| Formula | Symmetry | System | Functional | Remark | Result |
|---|---|---|---|---|---|
| Cu | Fm-3m, #225 | Co_Cu + O_i defect complex, 3.14 Å pair in a 108-site cell, 3 host atoms common to both first shells, O–Cu coordination number 6 | DFT-r2SCAN | a lower filling of the d orbitals may be missing | Co site moment, m(Co) 1.88 Bohr magnetons; O site moment, m(O) 0.00 Bohr magnetons |
| Pt | Fm-3m, #225 | solute element Co at the (111)-oriented free surface, substitutional Co in the topmost Pt layer at the base of a close-packed step (type B, triangular microfacet), Co–Co spacing 8.3 Å along the step, unreconstructed vicinal (332) with 12.8 Å terraces | DFT-PBEsol | - | Co site moment, m(Co) 2.1 Bohr magnetons |
| IrO2 | P42/mnm, #136 | vacancy-mediated migration of cobalt, occupying the Ir lattice site, associated with a missing Ir atom | RPBE on r²SCAN geometries | - | magnetic moment of Co at the transition state 2.33 Bohr magnetons |